{"compound": "gaseous RhCp(vtms)(CO)⁻", "system": "doublet, anion of: carbonyl(cyclopentadienyl)(vinyltrimethylsilane)rhodium", "method": "ωB97X-D3(BJ)", "Hirshfeld charge on the Rh atom [e]": 0.28, "Hirshfeld charge on the cyclopentadienyl ligand [e]": -0.52, "Hirshfeld charge on the vinyltrimethylsilane ligand [e]": -0.43, "Hirshfeld charge on the carbonyl ligand [e]": -0.33, "Hirshfeld spin population on the Rh atom": 0.50, "Hirshfeld spin population on the cyclopentadienyl ligand": 0.15}